- HfIrAl2 (Cmcm, orthorhombic), Ni_{Ir}, 1 in 8: HSEsol near-Fermi-level density of states (DOS, window half-width ≈ 0.4 eV) 0.314 states/eV per atom
- NbNi17 (Amm2), close pair: GGA-PBEsol near-Fermi-level density of states (DOS, window half-width ≈ 0.4 eV) 1.558 states/eV per atom, near-EF spin polarization -48.46 %, net spin magnetic moment per cell 14.32 μB, largest local spin magnetic moment μ_spin 0.632 μB, E_int of the pair (< 0 for attraction) 0.705 eV
- AlB2-type NbB2 (P6/mmm), La substituting for Nb, 1 in 8: optB88-vdW near-Fermi-level density of states (DOS, window half-width ≈ 0.4 eV) 0.357 states/eV per atom
- Mo5RuIrAl (Pmm2, orthorhombic), V_{Mo}⁰ (site 1 of 3), 32-atom cell: r²SCAN-L near-Fermi-level density of states (DOS, window half-width ≈ 0.4 eV) 0.779 states/eV per atom